{"compound": "Rh₃Si", "space_group": "I4/mcm", "method": "r2SCAN", "universal anisotropy index": 0.06}
{"compound": "InIrO₄", "space_group": "I4₁md", "method": "r2SCAN", "universal anisotropy index": 6.4}
{"compound": "Nb2CSe2", "space_group": "P-3m1", "method": "r2SCAN+rVV10", "universal anisotropy index": 4.4}
{"compound": "CaGeP", "space_group": "P4/nmm", "method": "r2SCAN", "universal anisotropy index": 2.5}
{"compound": "CrVO₄ (chromium vanadate)", "space_group": "C2/m", "method": "r2SCAN+U", "universal anisotropy index": 0.65}
{"compound": "ZnMnAlS₄", "space_group": "Imma", "method": "r2SCAN", "universal anisotropy index": 5.9}
{"compound": "SrFeRhP₂", "space_group": "I4̄m2", "method": "r2SCAN", "universal anisotropy index": 0.56}
{"compound": "Ti₄ZnC₂S", "space_group": "P6̄m2", "method": "r2SCAN", "universal anisotropy index": 0.30}
{"compound": "Ta₃O₈", "space_group": "Pmma", "method": "r2SCAN", "universal anisotropy index": 2.0}
{"compound": "Sr₂AuGa₃", "space_group": "P6̄m2", "method": "r2SCAN", "universal anisotropy index": 0.66}
{"compound": "CuTaNbS₄", "space_group": "P3m1", "method": "r2SCAN+rVV10", "universal anisotropy index": 4.2}
{"compound": "Ti₄Mn₃Ga", "space_group": "P4/mmm", "method": "r2SCAN", "universal anisotropy index": 0.10}
{"compound": "Zr2MnPt", "space_group": "P4/mmm", "method": "r2SCAN", "universal anisotropy index": 0.19}
{"compound": "Cu₂NiInS₄", "space_group": "I4̄2m", "method": "r2SCAN", "universal anisotropy index": 1.3}
{"compound": "Nb₂MoB₆", "space_group": "P6/mmm", "method": "r2SCAN", "universal anisotropy index": 0.33}
{"compound": "Ca2Ni4Ga3Si", "space_group": "P-4m2", "method": "r2SCAN", "universal anisotropy index": 1.1}